When the WAl(101) surface (P4/nmm) (slab thickness = 11.3 Å) is calculated with rev-vdW-DF2, the density of states within about 0.2 eV of the Fermi level is 0.467 states/eV per atom. We ran HSE06 on the neutral point defect Ag_{Au} (site 3 of 3) in La₂Au₄AgGe₃ (P4̄m2) (supercell size: 30 atoms) and found that its density of states within about 0.4 eV of the Fermi level is 0.345 states/eV per atom. When an atomically thin sheet of WReSe₂S₂ is calculated with LDA (remark: doubtful: it includes the strain energy of another functional's geometry), the formation energy is -0.50 eV per atom. We ran PET-OMat-S (machine-learned potential) on the Cu₂HgSiS₃Se(010) surface (Cm) (slab thickness = 7.8 Å) and found that its surface energy is 0.34 J/m².